Calculated properties

* GaInSSe, two-dimensional structure, biaxial strain ε$_∥$ = -1.5%: DFT (PBE) electron affinity 4.5 eV
* BiSb$_3$Se$_6$, two-dimensional structure, biaxial strain ε$_∥$ = +1.5%: HSE06@PBE electron affinity 4.9 eV
* TiS$_2$, two-dimensional structure, with the lattice vectors of HfS$_2$: rSCAN electron affinity 5.8 eV
* SnYSbS$_4$, two-dimensional structure, with the lattice vectors of ScSnSbS$_4$: AM05 (remark: doubtful) electron affinity 4.3 eV
* WSSe, sheet, -1.6% biaxial strain in its plane: DFT (r2SCAN) (remark: doubtful) electron affinity 4.0 eV
* BAs, sheet: r2SCAN+rVV10 electron affinity 4.1 eV
* HfSSe, two-dimensional structure, biaxial strain ε$_∥$ = +0.8%: HSE06@PBE electron affinity 4.7 eV
* ReWNbS$_6$, two-dimensional structure, +1% in-plane uniaxial strain perpendicular to the shortest lattice vector: DFT (PBE) electron affinity 4.5 eV
* MoTe2, sheet, +1.6% uniaxial strain in its plane, at right angles to a shortest lattice vector: DFT (PBE) electron affinity 3.9 eV
* In3Ga5Se8, sheet, +2% biaxial strain in its plane: DFT (LDA) electron affinity 4.5 eV
* Zr3SSe5, sheet, on the lattice of Pt3SSe5: RPBE electron affinity 5.1 eV
* Sn$_4$S$_5$Se$_3$, two-dimensional structure: SCAN (remark: doubtful) electron affinity 5.0 eV
* Bi2S3, sheet, +2% biaxial strain in its plane: DFT (PBEsol) electron affinity 5.6 eV
* MoO$_3$, two-dimensional structure: DFT (PBEsol) electron affinity 6.9 eV
* W3S4Se2, sheet, -1.2% biaxial strain in its plane: DFT (LDA) (remark: doubtful) electron affinity 3.6 eV
* ZrAsBr, two-dimensional structure, biaxial strain ε$_∥$ = +2%: hybrid DFT (HSE06) (remark: doubtful) electron affinity 4.2 eV
* HfSeO, two-dimensional structure, biaxial strain ε$_∥$ = +0.5%: DFT (r2SCAN) (remark: doubtful) electron affinity 2.3 eV
* HfSe$_2$, two-dimensional structure, +0.8% in-plane uniaxial strain perpendicular to the shortest lattice vector: DFT (PBEsol) electron affinity 5.0 eV
* PtSSe, two-dimensional structure, biaxial strain ε$_∥$ = +2%: DFT (LDA) electron affinity 4.7 eV
* GaIn$_3$Se$_3$S, two-dimensional structure, biaxial strain ε$_∥$ = +0.75%: hybrid DFT (HSE06) electron affinity 4.3 eV
* ZrSnS4, sheet, +2% uniaxial strain in its plane, at right angles to a shortest lattice vector: DFT (LDA) electron affinity 6.5 eV
* GeBi$_2$Te$_4$, two-dimensional structure, biaxial strain ε$_∥$ = +3%: HSE06@PBE electron affinity 4.4 eV
* TiHf$_3$S$_8$, two-dimensional structure, biaxial strain ε$_∥$ = -1%: HSE06+D3(BJ) electron affinity 5.3 eV
* SnCdO$_2$, two-dimensional structure: DFT (PBEsol) (remark: doubtful) electron affinity 3.4 eV
* MoSSe, two-dimensional structure, -0.75% in-plane uniaxial strain perpendicular to the shortest lattice vector: DFT (PBEsol) (remark: doubtful) electron affinity 4.3 eV
* CrHg$_2$O$_4$, two-dimensional structure: DFT (r2SCAN) electron affinity 5.8 eV
* GaS, two-dimensional structure, uniaxial strain ε$_{xx}$ = +0.8%, x ∥ shortest lattice vector: HSE06@PBE electron affinity 3.3 eV
* Ge$_2$PBr, two-dimensional structure, biaxial strain ε$_∥$ = -1.2%: DFT (PBE) electron affinity 4.3 eV
* InS, sheet: DFT (PBEsol) electron affinity 3.8 eV
* Mo$_3$S$_4$Te$_2$, two-dimensional structure, uniaxial strain of +1.6% parallel to the shortest primitive vector, no Poisson relaxation: PBE0@PBE (remark: doubtful) electron affinity 2.8 eV
* Mo$_3$S$_4$Se$_2$, two-dimensional structure, biaxial strain ε$_∥$ = -0.5%: DFT (LDA) (remark: doubtful) electron affinity 4.4 eV
* BiScSb$_2$Te$_6$, two-dimensional structure, biaxial strain ε$_∥$ = +1%: hybrid DFT (HSE06) (remark: doubtful) electron affinity 3.9 eV